DFT results

- Hf2Ti3Rh (space group R-3m), neutral Hf-on-Rh antisite, 24-atom cell, from the pure elements: PBEsol formation energy 3.5 eV
- CaThI6 (space group R-3), neutral Ca interstitial, 32-atom cell, from the pure elements: r²SCAN formation energy -0.5 eV
- Ga2CoZr (space group Cmcm, orthorhombic), Ga_Co⁰, pure-element reservoirs, 32-atom supercell: r²SCAN formation energy 0.3 eV
- MnZr10Sb5 (space group C2, monoclinic), Vac_Sb⁰ (next to 10 Zr), pure-element reservoirs, 32-atom supercell: PBEsol formation energy 4.2 eV
- MoWS2SeTe (space group P3m1, trigonal), Vac_Mo⁰ (next to 6 Te), pure-element reservoirs, 36-atom supercell: r2SCAN+rVV10 formation energy 2.6 eV
- InSc2N3 (space group C2/c, monoclinic), Vac_Sc⁰ (site 2 of 2), pure-element reservoirs, 36-atom supercell: PET-OMat-S (machine-learned potential) formation energy 8.7 eV
- HfGa2MgO6 (space group R3, rhombohedral), Cu_i⁰, pure-element reservoirs, 40-atom supercell: SevenNet-0 (machine-learned potential) formation energy 3.8 eV
- AlZn2Au2 (space group P2/c, monoclinic), Vac_Zn⁰ (12-fold site), pure-element reservoirs, 30-atom supercell: PBEsol (remark: doubtful) formation energy 0.9 eV
- Pb4S3Te (space group Pm, monoclinic), Te_S⁰ (site 1 of 3), pure-element reservoirs, 32-atom supercell: LDA formation energy 0.5 eV
- ZrLaBa2O6 (space group C2/m, monoclinic), Zr_Ba⁰, pure-element reservoirs, 30-atom supercell: BEEF-vdW (remark: doubtful: it includes the strain energy of another functional's geometry) formation energy -4.8 eV
- NaBa3NbO6 (space group R-3c), neutral Nb vacancy, 44-atom cell, from the pure elements: HSE06 (remark: doubtful: it includes the strain energy of another functional's geometry) formation energy 16.4 eV
- Al4Ni2PtRu (space group P4mm, tetragonal), Vac_Ru⁰, pure-element reservoirs, 32-atom supercell: PBEsol formation energy 1.8 eV
- SnGe7C2 (space group I-4m2, tetragonal), C_Ge⁰ (site 4 of 4), pure-element reservoirs, 50-atom supercell: LDA (remark: doubtful: it includes the strain energy of another functional's geometry) formation energy 0.2 eV
- Hf3Co2Zn3 (space group P31m), neutral N interstitial, 24-atom cell, from the pure elements: LDA (remark: doubtful: it includes the strain energy of another functional's geometry) formation energy -1.4 eV
- Pt3Fe3V2 (space group Pmmm, orthorhombic), neutral vanadium-on-Fe antisite (site 1 of 3), pure-element reservoirs, 32-atom supercell: PET-OMat-S (machine-learned potential) formation energy 0.3 eV
- Mg2Zn3S5 (space group Imm2), neutral Zn vacancy (site 2 of 2), 30-atom cell, from the pure elements: HSE06 (remark: doubtful: it includes the strain energy of another functional's geometry) formation energy 5.4 eV